Simulation summary

Q: What does r2SCAN+rVV10 give for ZrTlLiBr$_6$ (P$\bar{3}$1c)?
A: The shortest Zr–Br distance is 2.64 Å, the shortest Li–Br distance is 2.71 Å and the shortest Tl–Br distance is 3.24 Å.

Q: What does r2SCAN give for ZnCaSi$_2$N$_4$ (I$\bar{4}$)?
A: The shortest Si–N distance is 1.74 Å, the shortest Zn–N distance is 2.16 Å and the shortest Ca–N distance is 2.31 Å.

Task: estimate the r2SCAN+rVV10 result for MgCeRbTe$_3$ (Cmcm).
Answer: shortest Mg–Te distance 2.76 Å, shortest Ce–Te distance 3.20 Å and shortest Rb–Te distance 3.67 Å

Task: estimate the r2SCAN result for ZnIr$_9$V$_2$ (P4/mmm).
Answer: shortest V–Ir distance 2.60 Å, nearest-neighbour spacing d(Ir–Ir) 2.67 Å and shortest Ir–Zn distance 2.70 Å